Calculated properties

Mn₂FeS₃ in P4/nmm, (001) surface by r2SCAN meta-GGA => surface energy 0.18 J/m2